Calculated properties

Q: What does DFT-PBE give for CoNiAl (space group Cm) (-2% biaxial strain in the (001) plane)?
A: The volume is 11.4 Å³/atom.

Task: estimate the DFT (r2SCAN) result for a sheet of InSbSe3 (remark: doubtful: it includes the strain energy of another functional's geometry).
Answer: formation energy -0.44 eV/atom

Task: estimate the revPBE result for CsNaF2 (space group R-3m) (+1% biaxial strain in the (0001) plane).
Answer: calculated smallest direct gap 5.383 eV

Q: What does DFT-PBEsol give for W2Ta (space group Fmmm) (on the lattice of W2Mo)?
A: The lowest optical phonon at the zone centre (negative if imaginary) is 124.4 cm⁻¹.